Simulation summary

Calculations on a Si dangling bond (backed by two Si and one Ge, a model of the Pb1 centre) with added NH2 near the interface of SiO2 on Si0.75Ge0.25(001) strained to Si (1.0 Å into the Si0.75Ge0.25 from interface 1) with HISS (remark: one site in one model; the site was built around H, so may be tight; a lower structure may be missing; the passivant also bonds to other atoms; its depth differs with its charge; not checked against measurements) yield a BE relative to a free NH2 radical (positive = bound), charge state 0 initial and final of 3.71 eV, a ΔEb (positive if bound) relative to a free NH2 radical for EF = E_VBM(Si0.75Ge0.25) of 3.71 eV, a binding energy (positive if bound) relative to a free NH2 radical, Fermi level at mid-gap of Si0.75Ge0.25 of 3.71 eV and a binding energy (positive if bound) relative to a free NH2 radical, Fermi level at the CBM of Si0.75Ge0.25 of 3.64 eV. With hybrid DFT (HSE06), we obtain for a C dangling bond (backed by three Si) with added NH2 near the interface of Al2O3 on 4H-SiC(0001) (1.1 Å from the Al2O3/4H-SiC(000-1) C-face interface (interface 2), on the 4H-SiC side) (remark: one site in one model; the site was built around H, so may be tight; a lower structure may be missing; the passivant also bonds to other atoms; its depth differs with its charge; not checked against measurements) a BE relative to a free NH2 radical (positive = bound), charge state 0 initial and final of 2.17 eV, a binding energy (positive if bound) relative to a free NH2 radical (Fermi level at the VBM of 4H-SiC) of 2.17 eV, a binding energy (positive if bound) relative to a free NH2 radical (Fermi level at mid-gap of 4H-SiC) of 1.87 eV and a binding energy (positive if bound) relative to a free NH2 radical (Fermi level at the CBM of 4H-SiC) of 0.30 eV.